With r2SCAN+rVV10, we obtain for CsSbS₂ (space group P2₁/c, #14) a minimum optical phonon frequency at q = 0 of 34 cm⁻¹, a highest Γ-point phonon frequency including LO–TO splitting of 374 cm⁻¹ and an average polar-mode frequency ⟨ω⟩ of 56 cm⁻¹.

Calculations on GeCl (space group R3̄m, #166) with r2SCAN+D4 yield a minimum optical phonon frequency at q = 0 of 41 cm⁻¹, a highest Γ-point phonon frequency including LO–TO splitting of 436 cm⁻¹ and a cross-plane static permittivity εs of 3.94.

Calculations on orthorhombic Gd₂TiO₅ with r2SCAN+U yield a minimum optical phonon frequency at q = 0 of 72 cm⁻¹.

With r2SCAN+rVV10, we obtain for chalcopyrite Ga₀.₅Al₀.₅As a minimum optical phonon frequency at q = 0 of 89 cm⁻¹ and a highest Γ-point phonon frequency including LO–TO splitting of 381 cm⁻¹.

With r2SCAN+rVV10, we obtain for K₂SeS₂ (space group Cmc2₁, #36) a minimum optical phonon frequency at q = 0 of 71 cm⁻¹, a highest Γ-point phonon frequency including LO–TO splitting of 377 cm⁻¹ and an average polar-mode frequency ⟨ω⟩ of 123 cm⁻¹.

Calculations on TlCr(SO4)2 (space group C2/m) with r2SCAN+U yield a minimum optical phonon frequency at q = 0 of 35 cm⁻¹.

With r2SCAN+U, we obtain for Cu₂Sc₂O₅ (space group Pna2₁, #33) a minimum optical phonon frequency at q = 0 of 84 cm⁻¹.

With r2SCAN+U, we obtain for MgNiGe₂O₆ (space group R3, #146) a minimum optical phonon frequency at q = 0 of 193 cm⁻¹.

With r2SCAN+U, we obtain for MnFeGaO₄ (space group Imma, #74) a minimum optical phonon frequency at q = 0 of 126 cm⁻¹.

Calculations on rock-salt thorium mononitride (space group Fm3̄m, #225) with DFT-r2SCAN yield a minimum optical phonon frequency at q = 0 of 357 cm⁻¹ and a highest Γ-point phonon frequency without LO–TO splitting of 357 cm⁻¹.

Calculations on Fe₃CrV₄O₁₆ (space group C2, #5) with r2SCAN+U yield a minimum optical phonon frequency at q = 0 of 73 cm⁻¹.

With r2SCAN+rVV10, we obtain for In4SnSe4 (space group Pa-3) a minimum optical phonon frequency at q = 0 of 35 cm⁻¹, a highest Γ-point phonon frequency including LO–TO splitting of 224 cm⁻¹ and a Pekar factor 1/ε∞ − 1/ε_0 of 0.0364.

With DFT-r2SCAN, we obtain for NdPt₃B (space group P4mm, #99) a minimum optical phonon frequency at q = 0 of 80 cm⁻¹ and a highest Γ-point phonon frequency without LO–TO splitting of 574 cm⁻¹.

Calculations on HgAsP (space group P3m1, #156) with optB86b-vdW yield a minimum optical phonon frequency at q = 0 of 15 cm⁻¹ and a highest Γ-point phonon frequency without LO–TO splitting of 413 cm⁻¹.

With DFT-r2SCAN, we obtain for AsN₉ (space group P2₁/c, #14) a minimum optical phonon frequency at q = 0 of 25 cm⁻¹ and a highest Γ-point phonon frequency without LO–TO splitting of 2236 cm⁻¹.

With r2SCAN+rVV10, we obtain for GaAlO3 (space group Pna21) a minimum optical phonon frequency at q = 0 of 98 cm⁻¹ and a highest Γ-point phonon frequency including LO–TO splitting of 887 cm⁻¹.

Calculations on monoclinic gadolinium molybdate with r2SCAN+U+rVV10 yield a minimum optical phonon frequency at q = 0 of 47 cm⁻¹.

Calculations on Gd₃FeO₆ (space group Cmc2₁, #36) with DFT-r2SCAN yield a minimum optical phonon frequency at q = 0 of 74 cm⁻¹.

With r2SCAN+rVV10, we obtain for K₂TeS₂ (space group Cmc2₁, #36) a minimum optical phonon frequency at q = 0 of 70 cm⁻¹, a highest Γ-point phonon frequency including LO–TO splitting of 342 cm⁻¹ and an average polar-mode frequency ⟨ω⟩ of 127 cm⁻¹.

Calculations on terbium chromate(V) (space group I4₁/amd, #141) with r2SCAN+U yield a minimum optical phonon frequency at q = 0 of 87 cm⁻¹.

Calculations on Ba₂La₄CuPtO₁₀ (space group Cmmm, #65) with r2SCAN+U yield a minimum optical phonon frequency at q = 0 of 75 cm⁻¹.

With r2SCAN+U, we obtain for lanthanum chromium borate (space group R32, #155) a minimum optical phonon frequency at q = 0 of 41 cm⁻¹.

Calculations on Li₄CoF₇ (space group F4̄3m, #216) with r2SCAN+U yield a minimum optical phonon frequency at q = 0 of -106 cm⁻¹.

With r2SCAN+U, we obtain for RbGdW2O8 (space group C2/c) a minimum optical phonon frequency at q = 0 of 70 cm⁻¹.

With DFT-r2SCAN, we obtain for Mg₂MnSnO₆ (space group R3, #146) a minimum optical phonon frequency at q = 0 of 189 cm⁻¹.

Calculations on La₂FeCrO₆ (space group P2₁/c, #14) with r2SCAN+U yield a minimum optical phonon frequency at q = 0 of 82 cm⁻¹.

With r2SCAN+U, we obtain for Ti₂VO₅ (space group C2/c, #15) a minimum optical phonon frequency at q = 0 of 154 cm⁻¹.

With r2SCAN+U, we obtain for Cu₂NiSiO₅ (space group C2/m, #12) a minimum optical phonon frequency at q = 0 of 107 cm⁻¹.

With DFT-r2SCAN, we obtain for BaCrTeO₆ (space group C2, #5) a minimum optical phonon frequency at q = 0 of 91 cm⁻¹.

Calculations on Ga₄SnSb₂Se (space group I4̄2m, #121) with r2SCAN+rVV10 yield a minimum optical phonon frequency at q = 0 of 55 cm⁻¹, a highest Γ-point phonon frequency including LO–TO splitting of 240 cm⁻¹ and an average polar-mode frequency ⟨ω⟩ of 167 cm⁻¹.

Calculations on cementite-type Pd₃P with DFT-PBEsol yield a minimum optical phonon frequency at q = 0 of 31 cm⁻¹, a highest Γ-point phonon frequency without LO–TO splitting of 418 cm⁻¹ and an rms vibrational wavenumber of 202.1 cm⁻¹.

With r2SCAN+U, we obtain for LuWO₄ (space group P2/c, #13) a minimum optical phonon frequency at q = 0 of 105 cm⁻¹.